Calculated properties

α-Al2O3 (R-3c), C on Al's site next to Ca on Al's site, charge -3, spin 1/2, about C1 symmetry, nucleus: Ca with 6 O at 2.06 to 2.40 Å and 1 C at 2.75 Å, part of the defect, 2.75 Å from the atom with the most spin | DD-PBE0 on HSE06 geometries | quadrupole coupling eQVzz/h of ⁴³Ca -5.17 MHz | net spin on the atom (in its Voronoi cell) 0.001 electrons
wurtzite AlN (P63mc), nearest-neighbor Ge_Al–V_Al pair, charge +1, spin 3/2, about Cs symmetry, nucleus: Al with 4 N at 1.87 to 1.90 Å, 4.61 Å from the atom with the most spin | r2SCAN on HSE06 geometries | quadrupole coupling eQVzz/h of ²⁷Al 4.30 MHz | net spin on the atom (in its Voronoi cell) -0.004 electrons